Computed values

According to DFT-PBEsol, TaHf2AlB8 (space group P6/mmm, no. 191) (on the lattice of TaNb2AlB8) has an electron-phonon resistivity at 300 K of 11.2 μΩ cm.

At the r²SCAN+D3(BJ) level, Sn3TeSe5 (space group R3, no. 146) shows an orientationally averaged effective hole mass (harmonic average) of 0.730 m0.

At the DFT (r2SCAN) level, Mn4Fe2AlPb (space group I4/mmm, no. 139) (remark: doubtful) shows a Debye temperature from elastic wave velocities of 349.1 K.

At the DFT-PBEsol level, BaLaZnIn3 (space group P3m1, no. 156) (remark: doubtful: the cell and its end members may not have kept one structure) shows a formation energy referenced to the P6/mmm phases of BaLaZn4 and BaLaIn4 of -40 meV per atom.

At the hybrid DFT (HSE06) level, CaInFeF6 (space group P3m1) (remark: doubtful: two programs disagree under PBEsol) shows a ⟨d⟩ from the Ca site to its 12 NNs of 3.024 Å.

According to PET-MAD-S 1.6+D3(BJ) (machine-learned potential), BiSAt (space group P21/m, no. 11) (+4.5% uniaxial strain along [100]) has a wavenumber of the lowest-lying optical phonon at the Brillouin zone centre (negative if imaginary) of 34.51 cm^-1.

At the HSEsol level, CdAlSiN3 (space group P21, no. 4) (-3% biaxial strain in the (100) plane) shows a volume of 10.7 Å^3/atom.

At the vdW-DF2 level, ThOHCl (space group R-3m) shows a formation energy per atom of -2.62 eV/atom.

At the DFT-PBEsol level, Nb4AsP3 (space group Pmm2, no. 25) (-1.5% biaxial strain in the (001) plane) shows a wavenumber of the lowest-lying optical phonon at the Brillouin zone centre (negative if imaginary) of 84.39 cm^-1.

At the PET-MAD-S 1.6 (machine-learned potential) level, Mg3Cu3Ge (space group R-3m, no. 166) shows a bulk modulus B0 of 72 GPa.

According to DFT-PBEsol, Ba2SbBr (space group R-3m, no. 166) has an orientationally averaged effective hole mass (harmonic average) of 0.539 m0, a VRH shear modulus G of 13.06 GPa, a VRH-averaged elastic modulus E of 32.92 GPa, an elastic stiffness c11 of 45.87 GPa and an elastic stiffness c12 of 16.02 GPa.

According to optB88-vdW, TiSn3S3Se5 (space group P3m1) (+1.6% uniaxial strain along [1-100], other dimensions held) has a strain energy of 1.760 meV per atom and a uniaxial stress (tension positive) of 1.530 GPa.